Computed values

A neutral vacant selenium site (site 1 of 2) in In4SbSe3 (I4/mmm) (32-atom cell, from the pure elements) was studied in r2SCAN, where its E_form equals 1.89 eV.